## clean cobalt (0001) surface, reaction Ru(chd)(CO)3 → Ru(chd)(CO)2* + CO* (Ru(chd)(CO)3 = tricarbonyl(1,3-cyclohexadiene)ruthenium), 0.84 nm² cell, gas at 10 Pa
transition-state theory on optB88-vdW//r²SCAN+rVV10 results
remark: r2SCAN+rVV10 missed its lab check on sticking probabilities; a lower path may exist; a structure isn't fully relaxed
log10(k/s⁻¹) from the adsorbed state at 250 °C: 12.4

## amorphous Al2O3 with 7.2×10¹⁴ OH/cm², reaction [C6H5N]H* + InCp → [C6H5N]In* + CpH (InCp = (cyclopentadienyl)indium) at a full inhibitor layer of aniline (bound by aniline + OH* → C6H6N* + H2O; 4.5 per nm²), 1.11 nm² cell, gas at 10 Pa
transition-state theory on optB88-vdW//r²SCAN+rVV10 results
remark: not checked against measurements; from a constrained structure, not a true saddle; one patch of a glass that a learned potential made; the slab has a lower form; with estimated vibrations
log10(k/s⁻¹) from the adsorbed state at 250 °C: -23.8